DFT results

CsCl-type LiPd by r²SCAN -> volumetric mass density 7.26 g/cc, energy above the lowest-energy combination of other phases 23 meV atom⁻¹, E_coh 3.23 eV/atom, D(EF) 0.28 per eV per atom
orthorhombic SrTe2I [Cmcm] by r²SCAN+rVV10 -> volumetric mass density 5.72 g/cc, energy above the lowest-energy combination of other phases 35 meV atom⁻¹, E_coh 3.31 eV/atom, D(EF) 0.17 per eV per atom
tetragonal LiI2 [P42/mnm] by r²SCAN+rVV10 -> volumetric mass density 4.42 g/cc, energy above the lowest-energy combination of other phases 139 meV atom⁻¹, E_coh 2.28 eV/atom, D(EF) 0.16 per eV per atom
tetragonal CaPbF4 [I41/amd] by r²SCAN+rVV10 -> volumetric mass density 5.92 g/cc, energy above the lowest-energy combination of other phases 25 meV atom⁻¹, E_coh 4.89 eV/atom
hexagonal TlNbTe2 [P-6m2] by optB88-vdW -> volumetric mass density 7.50 g/cc, D(EF) 0.69 per eV per atom
monoclinic Lu6(BO3)4(CO3)2(C2O4) [C2/c] by r²SCAN -> volumetric mass density 5.31 g/cc, energy above the lowest-energy combination of other phases 51 meV atom⁻¹, E_coh 6.78 eV/atom
orthorhombic Rb2ZrO3 [Cmcm] by r²SCAN+rVV10 -> volumetric mass density 4.47 g/cc, energy above the lowest-energy combination of other phases -45 meV atom⁻¹, E_coh 5.41 eV/atom
tetragonal DyScOS2 [P4/nmm] by r²SCAN -> volumetric mass density 5.12 g/cc, energy above the lowest-energy combination of other phases 94 meV atom⁻¹
2H-PbI2 by r²SCAN+rVV10 -> volumetric mass density 6.03 g/cc, energy above the lowest-energy combination of other phases -732 meV atom⁻¹, E_coh 2.74 eV/atom; vs experiment: density 6.2 g/cm³ (hexagonal, layered), cohesive energy 2.02 eV per atom (heats of formation)
rhombohedral Cs4Cu3Cd5Sb15 [R3] by r²SCAN+rVV10 -> volumetric mass density 6.08 g/cc, energy above the lowest-energy combination of other phases -23 meV atom⁻¹, E_coh 2.63 eV/atom
CaMg2Cu2 [P4/mmm] by r²SCAN -> volumetric mass density 3.50 g/cc, energy above the lowest-energy combination of other phases 74 meV atom⁻¹, E_coh 2.71 eV/atom, D(EF) 0.47 per eV per atom
tetragonal ThOSe [P4/nmm] by r²SCAN+rVV10 -> volumetric mass density 9.52 g/cc, energy above the lowest-energy combination of other phases -109 meV atom⁻¹, E_coh 7.24 eV/atom; vs experiment: density 9.61 g/cm³ (PbFCl type, directly measured density)
orthorhombic NaZr2N3 [Immm] by r²SCAN -> volumetric mass density 5.57 g/cc, energy above the lowest-energy combination of other phases 34 meV atom⁻¹, E_coh 6.04 eV/atom
tetragonal CaPt3P [P4mm] by r²SCAN -> volumetric mass density 12.48 g/cc, energy above the lowest-energy combination of other phases -53 meV atom⁻¹, E_coh 5.47 eV/atom, D(EF) 0.50 per eV per atom
monoclinic Ta2O3BrCl3 [Cm] by r²SCAN+D4 -> volumetric mass density 4.81 g/cc, energy above the lowest-energy combination of other phases 14 meV atom⁻¹
rhombohedral Ba3Si2O4Te3 [R3m] by r²SCAN -> volumetric mass density 4.94 g/cc, energy above the lowest-energy combination of other phases 150 meV atom⁻¹, E_coh 5.22 eV/atom